Relaxed structures from a DFT study of Ni at the coincidence interface of Ru(0001) with N-terminated TiN(111)

They can include metastable forms and reference structures, such as a clean host or a free molecule. Learned potentials proposed many of the starting structures, and made any amorphous part.

A periodic cell (N52NiRu95Ti39), relaxed in r2SCAN with the first 42 atoms held:
187
Lattice="10.8172 0 0 -5.4086 9.368 0 0 0 21.232" pbc="T T T"
Ti 9.142 0.447 17.533
Ti 2.053 4.12 17.533
Ti -0.006 6.266 17.526
Ti 2.904 6.96 17.526
Ti -2.039 8.423 17.533
Ti 0.849 9.133 17.526
Ti 4.146 1.973 17.613
Ti 7.047 2.635 17.568
Ti -0.863 3.334 17.613
Ti 4.995 4.84 17.568
Ti -2.886 5.515 17.568
Ti 5.872 7.684 17.613
Ti 1.249 1.207 17.658
N 6.658 4.33 18.434
N 5.812 1.442 18.498
N 8.687 2.13 18.496
N 3.737 3.673 18.496
N -1.236 5.042 18.498
N 4.58 6.506 18.498
N -3.269 7.188 18.496
N 1.652 5.78 18.646
N -0.401 7.94 18.646
N 2.496 8.638 18.646
N 2.963 0.699 18.653
N 0.832 2.946 18.653
N 5.36 9.345 18.653
Ru 1.287 4.35 20.306
Ru -1.457 8.971 20.306
Ru 3.917 9.037 20.306
Ru 2.669 1.918 20.371
Ru 5.381 1.933 20.412
Ru 8.085 2.048 20.424
Ru -0.076 2.082 20.371
Ru 3.967 4.235 20.424
Ru 6.658 4.33 20.426
Ru -1.445 4.423 20.412
Ru 2.571 6.641 20.393
Ru 5.22 6.634 20.412
Ru -2.897 6.708 20.424
Ru -0.116 6.714 20.393
Ru -4.254 8.991 20.371
Ru 1.291 9.004 20.393
Ru -0.107 0.439 1.222
Ru 2.592 0.422 1.211
Ru 5.293 0.419 1.225
Ru 8.013 0.435 1.212
Ru -1.441 2.779 1.241
Ru 1.258 2.769 1.21
Ru 3.947 2.755 1.244
Ru -0.089 5.111 1.225
Ru 2.6 5.109 1.215
Ru -4.176 7.466 1.24
Ru -1.461 7.458 1.214
Ru 1.247 7.456 1.211
Ru 3.948 7.471 1.225
Ru 6.662 2.777 1.254
Ru -2.817 5.115 1.252
Ru 5.305 5.11 1.254
Ru 1.253 4.337 3.347
Ru -0.109 6.679 3.345
Ru 2.599 6.675 3.345
Ru -1.46 9.014 3.346
Ru 1.248 9.022 3.346
Ru 3.944 9.025 3.346
Ru -0.103 1.998 3.364
Ru 2.6 1.987 3.375
Ru 5.311 1.989 3.364
Ru 8.009 1.998 3.369
Ru -1.459 4.347 3.362
Ru 3.954 4.333 3.362
Ru 6.655 4.337 3.369
Ru -2.815 6.676 3.359
Ru 5.292 6.675 3.374
Ru -4.169 9.02 3.362
Ru -0.107 0.432 5.513
Ru 2.595 0.44 5.503
Ru 5.294 0.442 5.523
Ru 8.002 0.435 5.516
Ru -1.459 2.775 5.501
Ru 1.235 2.781 5.5
Ru 3.94 2.785 5.506
Ru 6.644 2.788 5.515
Ru -2.814 5.115 5.511
Ru -0.109 5.119 5.525
Ru 2.594 5.128 5.519
Ru 5.306 5.133 5.518
Ru -4.161 7.467 5.504
Ru -1.46 7.464 5.519
Ru 1.243 7.464 5.516
Ru 3.947 7.471 5.526
Ru -0.115 1.968 7.625
Ru 2.582 2.004 7.617
Ru 7.982 2.012 7.642
Ru 1.249 4.341 7.621
Ru 3.969 4.364 7.641
Ru -2.814 6.659 7.644
Ru -4.174 9.037 7.622
Ru -1.472 9.024 7.622
Ru 3.953 9.049 7.632
Ru 5.297 2.017 7.65
Ru -1.472 4.338 7.653
Ru 6.648 4.348 7.683
Ru -0.102 6.681 7.651
Ru 2.594 6.702 7.657
Ru 5.3 6.695 7.675
Ru 1.229 9.022 7.653
Ni -0.068 0.392 9.741
Ru 7.971 0.401 9.693
Ru 2.628 0.488 9.668
Ru 5.283 0.488 9.694
Ru -1.5 2.676 9.697
Ru 1.178 2.781 9.657
Ru 3.876 2.875 9.687
Ru -0.136 5.098 9.706
Ru 2.551 5.168 9.688
Ru -4.054 7.487 9.699
Ru -1.413 7.484 9.695
Ru 1.231 7.47 9.732
Ru 3.961 7.491 9.738
Ru 6.567 2.751 9.795
Ru -2.742 5.078 9.783
Ru 5.285 5.226 9.81
N 6.654 4.329 11.307
N 2.504 8.615 11.446
N 5.859 1.417 11.478
N -1.234 5.082 11.484
N 1.655 5.783 11.479
N 4.553 6.478 11.474
N -0.383 7.93 11.473
N 10.794 -0.001 11.572
N 2.916 0.686 11.63
N 8.775 2.154 11.565
N 0.863 2.903 11.624
N 3.734 3.563 11.588
N -3.339 7.237 11.58
Ti 4.602 0.221 12.542
Ti 7.535 0.942 12.535
Ti -0.391 1.688 12.484
Ti 2.51 2.368 12.512
Ti 5.428 3.08 12.495
Ti 8.354 3.869 12.482
Ti 0.431 4.59 12.549
Ti 3.312 5.257 12.523
Ti 6.214 6.014 12.5
Ti -1.668 6.763 12.532
Ti -3.789 8.891 12.504
Ti 1.256 7.446 12.577
Ti 4.149 8.162 12.553
N 9.162 0.472 13.844
N 4.174 1.928 13.846
N 7.074 2.65 13.803
N -0.838 3.364 13.839
N 5.005 4.805 13.808
N -2.911 5.517 13.805
N 0 6.246 13.828
N 2.92 6.961 13.827
N 5.831 7.678 13.84
N 0.841 9.132 13.826
N 1.251 1.2 13.89
N 2.075 4.089 13.855
N -2.065 8.415 13.855
Ti 5.828 1.423 15.036
Ti 8.735 2.158 15.032
Ti 3.749 3.616 15.037
Ti 6.663 4.324 15.002
Ti -1.23 5.054 15.034
Ti 1.675 5.792 15.04
Ti 4.566 6.501 15.036
Ti -3.317 7.205 15.037
Ti -0.39 7.912 15.041
Ti 2.479 8.641 15.043
Ti 2.926 0.723 15.073
Ti 0.825 2.887 15.07
Ti -5.406 9.364 15.064
N 7.499 0.96 16.238
N 5.409 3.124 16.21
N 8.328 3.844 16.209
N 3.326 5.286 16.239
N 6.245 6.012 16.209
N -1.66 6.736 16.238
N 4.582 0.244 16.255
N -0.401 1.684 16.283
N 2.491 2.396 16.282
N 0.418 4.569 16.253
N 1.252 7.45 16.265
N 4.163 8.169 16.255
N -3.746 8.902 16.283

A periodic cell (N52NiRu95Ti39), relaxed in r2SCAN with the first 42 atoms held:
187
Lattice="10.8172 0 0 -5.4086 9.368 0 0 0 21.232" pbc="T T T"
Ti 9.142 0.447 17.533
Ti 2.053 4.12 17.533
Ti -0.006 6.266 17.526
Ti 2.904 6.96 17.526
Ti -2.039 8.423 17.533
Ti 0.849 9.133 17.526
Ti 4.146 1.973 17.613
Ti 7.047 2.635 17.568
Ti -0.863 3.334 17.613
Ti 4.995 4.84 17.568
Ti -2.886 5.515 17.568
Ti 5.872 7.684 17.613
Ti 1.249 1.207 17.658
N 6.658 4.33 18.434
N 5.812 1.442 18.498
N 8.687 2.13 18.496
N 3.737 3.673 18.496
N -1.236 5.042 18.498
N 4.58 6.506 18.498
N -3.269 7.188 18.496
N 1.652 5.78 18.646
N -0.401 7.94 18.646
N 2.496 8.638 18.646
N 2.963 0.699 18.653
N 0.832 2.946 18.653
N 5.36 9.345 18.653
Ru 1.287 4.35 20.306
Ru -1.457 8.971 20.306
Ru 3.917 9.037 20.306
Ru 2.669 1.918 20.371
Ru 5.381 1.933 20.412
Ru 8.085 2.048 20.424
Ru -0.076 2.082 20.371
Ru 3.967 4.235 20.424
Ru 6.658 4.33 20.426
Ru -1.445 4.423 20.412
Ru 2.571 6.641 20.393
Ru 5.22 6.634 20.412
Ru -2.897 6.708 20.424
Ru -0.116 6.714 20.393
Ru -4.254 8.991 20.371
Ru 1.291 9.004 20.393
Ru -0.107 0.436 1.211
Ru 2.595 0.42 1.211
Ru 5.293 0.416 1.224
Ru 8.014 0.43 1.213
Ru -1.44 2.776 1.246
Ru 1.258 2.768 1.211
Ru 3.95 2.753 1.245
Ru -0.088 5.106 1.224
Ru 2.601 5.106 1.213
Ru -4.173 7.463 1.246
Ru -1.461 7.456 1.213
Ru 1.249 7.453 1.211
Ru 3.949 7.469 1.224
Ru 6.662 2.775 1.253
Ru -2.814 5.112 1.253
Ru 5.307 5.105 1.253
Ru 1.255 4.332 3.346
Ru -0.106 6.672 3.347
Ru 2.602 6.669 3.347
Ru -1.456 9.007 3.346
Ru 1.251 9.015 3.347
Ru 3.948 9.017 3.345
Ru -0.101 1.993 3.36
Ru 2.605 1.982 3.36
Ru 5.316 1.981 3.364
Ru 8.009 1.99 3.36
Ru -1.455 4.342 3.365
Ru 3.957 4.329 3.36
Ru 6.659 4.33 3.37
Ru -2.81 6.669 3.36
Ru 5.295 6.666 3.364
Ru -4.166 9.012 3.359
Ru -0.102 0.421 5.496
Ru 2.603 0.433 5.496
Ru 5.3 0.431 5.527
Ru 8.007 0.425 5.518
Ru -1.458 2.763 5.507
Ru 1.241 2.77 5.496
Ru 3.947 2.774 5.506
Ru 6.646 2.792 5.501
Ru -2.823 5.093 5.503
Ru -0.105 5.106 5.527
Ru 2.599 5.115 5.518
Ru 5.329 5.109 5.501
Ru -4.155 7.455 5.507
Ru -1.454 7.452 5.518
Ru 1.248 7.453 5.51
Ru 3.957 7.456 5.527
Ru -0.104 1.978 7.606
Ru 2.592 1.993 7.606
Ru 7.97 2.018 7.637
Ru 1.256 4.323 7.62
Ru 4 4.349 7.637
Ru -2.815 6.623 7.638
Ru -0.089 6.67 7.648
Ru 2.594 6.687 7.649
Ru -4.151 9.018 7.606
Ru -1.465 9.011 7.62
Ru 1.239 9.001 7.648
Ru 3.955 9.024 7.621
Ru 5.315 2.02 7.658
Ru -1.489 4.322 7.657
Ni 6.657 4.329 7.695
Ru 5.327 6.647 7.658
Ru -0.069 0.376 9.661
Ru 7.997 0.376 9.681
Ru 2.627 0.481 9.661
Ru 5.286 0.461 9.692
Ru -1.499 2.659 9.678
Ru 1.189 2.766 9.661
Ru 3.879 2.86 9.677
Ru -0.125 5.077 9.692
Ru 2.561 5.146 9.68
Ru -4.045 7.47 9.678
Ru -1.409 7.469 9.679
Ru 1.245 7.453 9.743
Ru 3.99 7.452 9.695
Ru 6.565 2.719 9.871
Ru -2.719 5.055 9.871
Ru 5.306 5.216 9.873
N 6.659 4.329 11.256
N 5.862 1.444 11.459
N -1.261 5.084 11.46
N 1.65 5.788 11.463
N 4.558 6.463 11.46
N -0.39 7.94 11.462
N 2.492 8.63 11.461
N 10.784 0.019 11.629
N 2.921 0.692 11.629
N 8.783 2.178 11.579
N 0.861 2.913 11.629
N 3.732 3.566 11.58
N -3.357 7.247 11.579
Ti 4.606 0.233 12.543
Ti 7.539 0.956 12.523
Ti -0.393 1.713 12.508
Ti 2.508 2.377 12.508
Ti 5.409 3.09 12.531
Ti 8.357 3.868 12.532
Ti 0.417 4.602 12.543
Ti 3.297 5.255 12.522
Ti 6.212 6.034 12.531
Ti -1.676 6.78 12.523
Ti 4.136 8.157 12.544
Ti -3.775 8.901 12.508
Ti 1.25 7.454 12.575
N 9.157 0.473 13.849
N 4.173 1.936 13.842
N 7.072 2.656 13.807
N -0.842 3.374 13.843
N 2.069 4.095 13.849
N 5.002 4.809 13.807
N -2.916 5.526 13.807
N -0.007 6.254 13.82
N 2.917 6.964 13.821
N 5.828 7.68 13.842
N -2.068 8.423 13.849
N 0.839 9.141 13.821
N 1.25 1.208 13.898
Ti 5.831 1.43 15.034
Ti 8.727 2.163 15.036
Ti 3.747 3.623 15.036
Ti 6.658 4.33 15.014
Ti -1.235 5.064 15.034
Ti 1.67 5.798 15.039
Ti 4.561 6.497 15.034
Ti -3.317 7.205 15.036
Ti -0.394 7.916 15.039
Ti 2.473 8.645 15.039
Ti 2.926 0.733 15.069
Ti 0.821 2.897 15.069
Ti 5.409 9.361 15.069
N 7.497 0.96 16.24
N 5.406 3.127 16.212
N 8.326 3.848 16.212
N 3.32 5.289 16.24
N 6.242 6.016 16.212
N -1.66 6.742 16.24
N 4.581 0.247 16.253
N -0.402 1.685 16.283
N 2.488 2.399 16.283
N 0.415 4.573 16.253
N 1.249 7.453 16.264
N 4.16 8.171 16.253
N -3.746 8.908 16.283

A periodic cell (N52NiRu95Ti39), relaxed in r2SCAN with the first 42 atoms held:
187
Lattice="10.8172 0 0 -5.4086 9.368 0 0 0 21.232" pbc="T T T"
Ti 9.142 0.447 17.533
Ti 2.053 4.12 17.533
Ti -0.006 6.266 17.526
Ti 2.904 6.96 17.526
Ti -2.039 8.423 17.533
Ti 0.849 9.133 17.526
Ti 4.146 1.973 17.613
Ti 7.047 2.635 17.568
Ti -0.863 3.334 17.613
Ti 4.995 4.84 17.568
Ti -2.886 5.515 17.568
Ti 5.872 7.684 17.613
Ti 1.249 1.207 17.658
N 6.658 4.33 18.434
N 5.812 1.442 18.498
N 8.687 2.13 18.496
N 3.737 3.673 18.496
N -1.236 5.042 18.498
N 4.58 6.506 18.498
N -3.269 7.188 18.496
N 1.652 5.78 18.646
N -0.401 7.94 18.646
N 2.496 8.638 18.646
N 2.963 0.699 18.653
N 0.832 2.946 18.653
N 5.36 9.345 18.653
Ru 1.287 4.35 20.306
Ru -1.457 8.971 20.306
Ru 3.917 9.037 20.306
Ru 2.669 1.918 20.371
Ru 5.381 1.933 20.412
Ru 8.085 2.048 20.424
Ru -0.076 2.082 20.371
Ru 3.967 4.235 20.424
Ru 6.658 4.33 20.426
Ru -1.445 4.423 20.412
Ru 2.571 6.641 20.393
Ru 5.22 6.634 20.412
Ru -2.897 6.708 20.424
Ru -0.116 6.714 20.393
Ru -4.254 8.991 20.371
Ru 1.291 9.004 20.393
Ru -0.103 0.437 1.21
Ru 2.597 0.419 1.21
Ru 5.298 0.416 1.224
Ru 8.017 0.43 1.212
Ru -1.435 2.777 1.24
Ru 1.263 2.767 1.212
Ru 3.954 2.753 1.239
Ru -2.811 5.112 1.25
Ru -0.085 5.107 1.225
Ru 2.606 5.106 1.215
Ru -4.17 7.464 1.241
Ru -1.456 7.455 1.215
Ru 1.252 7.454 1.212
Ru 3.952 7.468 1.225
Ru 6.666 2.775 1.255
Ru 5.31 5.104 1.25
Ru 1.263 4.331 3.347
Ru -0.097 6.672 3.345
Ru 2.61 6.669 3.346
Ru -1.449 9.007 3.345
Ru 3.957 9.018 3.344
Ru -0.091 1.992 3.361
Ru 2.612 1.982 3.361
Ru 5.322 1.983 3.36
Ru 8.021 1.994 3.356
Ru -1.447 4.339 3.37
Ru 3.967 4.324 3.367
Ru 6.665 4.33 3.368
Ru -2.803 6.67 3.359
Ru 5.305 6.666 3.362
Ru -4.157 9.013 3.359
Ru 1.261 9.014 3.351
Ru -0.087 0.422 5.503
Ru 2.616 0.435 5.501
Ru 5.316 0.428 5.517
Ru 8.021 0.424 5.51
Ru -1.447 2.762 5.506
Ru 1.255 2.771 5.501
Ru 3.963 2.771 5.506
Ru 6.662 2.773 5.513
Ru -2.795 5.108 5.514
Ru -0.091 5.108 5.526
Ru 2.614 5.115 5.519
Ru 5.329 5.117 5.52
Ru -4.141 7.456 5.504
Ru -1.438 7.453 5.516
Ru 1.262 7.455 5.517
Ru 3.969 7.454 5.523
Ru -0.087 1.982 7.61
Ru 2.614 1.996 7.612
Ru 5.334 2.002 7.644
Ru 7.999 2.004 7.632
Ru 1.27 4.33 7.623
Ru 3.995 4.343 7.644
Ru -2.783 6.651 7.641
Ru -4.132 9.016 7.611
Ru -1.444 9.015 7.614
Ru 3.973 9.021 7.62
Ru -1.451 4.327 7.663
Ru 6.67 4.316 7.677
Ru -0.074 6.671 7.652
Ru 2.616 6.683 7.652
Ru 5.332 6.667 7.657
Ru 1.262 9.015 7.666
Ru -0.053 0.376 9.663
Ru 8.038 0.363 9.708
Ru 2.65 0.485 9.663
Ru 5.322 0.476 9.72
Ru -1.493 2.667 9.686
Ru 1.204 2.771 9.658
Ru 3.907 2.853 9.7
Ru -0.108 5.09 9.718
Ru 2.58 5.146 9.694
Ru 4.007 7.446 9.7
Ru -4.03 7.47 9.689
Ru -1.374 7.495 9.686
Ru 1.271 7.453 9.736
Ni 6.567 2.8 9.752
Ru -2.721 5.077 9.808
Ru 5.329 5.197 9.809
N 6.666 4.345 11.328
N 5.841 1.42 11.471
N -1.249 5.079 11.475
N 1.638 5.785 11.466
N 4.535 6.483 11.481
N -0.4 7.933 11.478
N 2.474 8.627 11.474
N 10.776 0.023 11.633
N 2.905 0.691 11.635
N 8.737 2.154 11.55
N 0.851 2.91 11.629
N 3.716 3.581 11.572
N -3.362 7.244 11.589
Ti 5.429 3.084 12.435
Ti 4.589 0.22 12.545
Ti 7.505 0.957 12.546
Ti -0.415 1.72 12.503
Ti 2.501 2.377 12.514
Ti 8.318 3.869 12.474
Ti 3.293 5.263 12.541
Ti 6.192 6.016 12.485
Ti -1.685 6.765 12.53
Ti 4.122 8.166 12.546
Ti -3.789 8.9 12.516
Ti 0.41 4.598 12.553
Ti 1.243 7.449 12.58
N 4.165 1.934 13.842
N 7.059 2.657 13.802
N -0.853 3.369 13.839
N 4.995 4.813 13.803
N -2.921 5.524 13.809
N -0.013 6.249 13.828
N 2.909 6.968 13.829
N 0.825 9.136 13.828
N 9.146 0.478 13.853
N 1.24 1.208 13.896
N 2.066 4.092 13.854
N 5.817 7.685 13.852
N -2.082 8.417 13.86
Ti 5.814 1.431 15.033
Ti 8.729 2.164 15.038
Ti 3.743 3.618 15.035
Ti 6.648 4.329 14.993
Ti -1.236 5.052 15.037
Ti 1.663 5.794 15.043
Ti 4.556 6.51 15.039
Ti -3.327 7.208 15.041
Ti -0.403 7.914 15.04
Ti 2.466 8.645 15.044
Ti 10.807 0.004 15.074
Ti 2.915 0.727 15.073
Ti 0.826 2.894 15.073
N 7.49 0.966 16.238
N 5.402 3.127 16.209
N 8.32 3.848 16.208
N 3.321 5.287 16.238
N 6.237 6.014 16.209
N -1.667 6.737 16.239
N 4.576 0.247 16.254
N -0.409 1.689 16.284
N 2.488 2.398 16.284
N 0.412 4.572 16.255
N 1.245 7.452 16.267
N 4.156 8.173 16.257
N -3.753 8.905 16.285

A slab (N52NiRu96Ti39, net moment 1.3 μB), relaxed in r2SCAN with the first 42 atoms held:
188
Lattice="10.8172 0 0 -5.4086 9.368 0 0 0 32.32" pbc="T T F"
Ti 9.144 0.447 12.426
Ti 2.055 4.119 12.426
Ti -0.004 6.265 12.419
Ti 2.906 6.959 12.419
Ti -2.037 8.423 12.426
Ti 0.85 9.132 12.419
Ti 4.148 1.972 12.506
Ti 7.049 2.635 12.461
Ti -0.861 3.333 12.506
Ti 4.997 4.84 12.461
Ti -2.885 5.514 12.461
Ti 5.874 7.683 12.506
Ti 1.251 1.207 12.551
N 6.66 4.33 13.327
N 5.814 1.442 13.391
N 8.689 2.129 13.389
N 3.739 3.672 13.389
N -1.234 5.041 13.391
N 4.582 6.506 13.391
N -3.267 7.187 13.389
N 2.965 0.698 13.546
N 0.834 2.946 13.546
N 1.654 5.78 13.539
N -0.399 7.939 13.539
N 2.498 8.637 13.539
N 5.362 9.345 13.546
Ru 1.289 4.349 15.199
Ru -1.455 8.971 15.199
Ru 3.919 9.037 15.199
Ru 2.671 1.917 15.264
Ru 5.382 1.933 15.306
Ru 8.087 2.047 15.318
Ru -0.074 2.081 15.264
Ru 3.969 4.234 15.318
Ru 6.66 4.33 15.319
Ru -1.444 4.422 15.306
Ru 2.573 6.64 15.287
Ru 5.222 6.634 15.306
Ru -2.895 6.707 15.318
Ru -0.114 6.713 15.287
Ru -4.252 8.99 15.264
Ru 1.293 9.004 15.287
Ni 9.164 0.496 5.534
N 8.759 2.112 6.446
N 2.524 8.687 6.442
N 10.793 0.026 6.456
N 2.9 0.725 6.507
N 5.823 1.445 6.518
N 0.835 2.886 6.529
N 3.746 3.611 6.5
N 6.674 4.319 6.492
N -1.248 5.035 6.496
N 1.671 5.781 6.491
N 4.585 6.504 6.516
N -3.329 7.219 6.496
N -0.412 7.933 6.492
Ti 8.333 3.824 7.245
Ti 1.256 7.463 7.238
Ti 4.555 0.233 7.275
Ti 2.516 2.411 7.287
Ti 5.406 3.141 7.269
Ti 0.425 4.589 7.273
Ti 3.331 5.288 7.267
Ti 6.263 6 7.265
Ti -1.662 6.723 7.256
Ti -3.752 8.891 7.264
Ti 7.412 0.981 7.363
Ti -0.35 1.734 7.384
Ti 4.18 8.123 7.362
N 9.164 0.484 8.821
N 1.24 1.207 8.801
N 4.149 1.93 8.79
N 7.085 2.642 8.772
N -0.83 3.356 8.781
N 2.085 4.092 8.789
N 5.002 4.801 8.778
N -2.912 5.526 8.767
N 0.006 6.251 8.759
N 2.923 6.981 8.766
N 5.826 7.703 8.782
N -2.085 8.42 8.776
N 0.842 9.138 8.763
Ti 5.798 1.433 9.935
Ti 8.742 2.148 9.945
Ti 3.737 3.617 9.924
Ti 6.664 4.323 9.893
Ti -1.22 5.04 9.916
Ti 1.676 5.79 9.912
Ti 4.582 6.503 9.935
Ti -3.313 7.215 9.918
Ti -0.404 7.925 9.908
Ti 2.491 8.652 9.934
Ti 0.003 0.004 9.973
Ti 2.904 0.734 9.951
Ti 0.839 2.894 9.966
N 4.575 0.24 11.142
N 7.488 0.964 11.134
N 5.407 3.124 11.109
N 8.331 3.85 11.108
N 0.423 4.576 11.142
N 3.328 5.292 11.127
N 6.246 6.014 11.105
N -1.658 6.734 11.118
N 1.247 7.451 11.14
N -0.401 1.692 11.184
N 2.496 2.4 11.177
N 4.162 8.172 11.151
N -3.744 8.899 11.176
Ru -0.105 0.438 17.337
Ru 2.594 0.418 17.337
Ru 5.295 0.414 17.346
Ru 8.016 0.43 17.336
Ru 1.261 2.765 17.336
Ru -0.085 5.107 17.346
Ru 2.602 5.104 17.336
Ru -1.46 7.456 17.336
Ru 1.25 7.453 17.334
Ru 3.949 7.469 17.346
Ru -1.437 2.776 17.364
Ru 3.951 2.75 17.364
Ru 6.664 2.775 17.373
Ru -2.814 5.112 17.373
Ru 5.309 5.103 17.373
Ru -4.173 7.465 17.364
Ru -0.097 1.991 19.491
Ru 2.604 1.98 19.491
Ru 5.314 1.983 19.484
Ru 8.015 1.993 19.484
Ru -1.454 4.337 19.484
Ru 1.256 4.326 19.472
Ru 3.958 4.322 19.485
Ru 6.659 4.329 19.495
Ru -2.813 6.672 19.485
Ru -0.105 6.671 19.466
Ru 2.604 6.668 19.466
Ru 5.3 6.667 19.484
Ru -4.165 9.015 19.491
Ru -1.459 9.009 19.472
Ru 1.252 9.015 19.466
Ru 3.954 9.02 19.471
Ru -0.105 0.426 21.64
Ru 2.602 0.426 21.64
Ru 5.306 0.424 21.637
Ru 8.01 0.423 21.632
Ru -1.453 2.769 21.634
Ru 1.249 2.771 21.64
Ru 3.952 2.767 21.634
Ru 6.658 2.767 21.639
Ru -2.806 5.113 21.639
Ru -0.101 5.113 21.637
Ru 2.598 5.112 21.632
Ru 5.303 5.111 21.638
Ru -4.161 7.455 21.634
Ru -1.453 7.455 21.633
Ru 1.249 7.453 21.626
Ru 3.95 7.454 21.636
Ru -0.104 1.987 23.771
Ru 2.599 1.988 23.771
Ru 5.303 1.988 23.768
Ru 8.009 1.987 23.768
Ru -1.456 4.33 23.768
Ru 1.247 4.33 23.766
Ru 3.951 4.329 23.768
Ru 6.656 4.33 23.77
Ru -2.809 6.673 23.768
Ru -0.104 6.673 23.767
Ru 2.599 6.671 23.767
Ru 5.304 6.672 23.769
Ru -4.161 9.014 23.771
Ru -1.457 9.014 23.766
Ru 1.248 9.013 23.767
Ru 3.952 9.014 23.767
Ru -0.103 0.427 25.817
Ru 2.6 0.428 25.817
Ru 5.307 0.425 25.814
Ru 8.009 0.425 25.814
Ru -1.455 2.769 25.813
Ru 1.248 2.768 25.816
Ru 3.953 2.768 25.813
Ru 6.657 2.768 25.812
Ru -2.807 5.112 25.812
Ru -0.103 5.114 25.814
Ru 2.599 5.112 25.814
Ru 5.304 5.111 25.812
Ru -4.161 7.453 25.813
Ru -1.455 7.454 25.814
Ru 1.248 7.453 25.812
Ru 3.949 7.452 25.814
